DFT results

| Formula | Space group | Theory | Remark | Result |
|---|---|---|---|---|
| CH3O7PrS | P43, #78 | HSE06 | 4f levels left out | computed minimum direct band gap 6.45 eV |
| Zn3V2Si4O14 | C2/c | r2SCAN+U | - | average Bader charge of Zn 1.38 e; average Bader charge of V 1.96 e; average Bader charge of Si 3.33 e; average Bader charge of O -1.53 e |
| Cs3RbCo2Cl8 | P-3m1 | r2SCAN+U+rVV10 | - | energy above hull (E_hull) 59 meV per atom; density 3.10 g/cm³ |
| Sr3Ru4Ga4 | I-43m | r2SCAN | - | density of states at the Fermi energy 0.30 per eV per atom |
| Sc4Pd2Zn | R-3m, #166 | r2SCAN | - | product of resistivity and electron mean free path along the least favourable axis 21.2 ×10⁻¹⁶ Ω m² |
| CaRh2O6 | P-31m, #162 | r2SCAN | - | average volume of calcium atoms by Bader partitioning 12.3 Å3; average volume of rhodium atoms by Bader partitioning 10.3 Å3; average volume of oxygen atoms by Bader partitioning 13.5 Å3 |
| Y2Co2Ag | P4/mbm | r2SCAN | - | Y 4d PDOS per atom integrated over occupied states 2.2; band center ε_4d − EF of occupied Y states -2.01 eV; Co 3d PDOS per atom integrated over occupied states 7.9; band center ε_3d − EF of occupied Co states -2.00 eV; Ag 4d PDOS per atom integrated over occupied states 9.8; band center ε_4d − EF of occupied Ag states -4.99 eV |
| InGaSnO5 | P2/m, #10 | r2SCAN | - | electron effective mass along b 0.23 m₀; effective electron mass at 3° to the [101] direction 0.27 m₀; effective electron mass at 2° to the [10−1] direction 0.28 m₀ |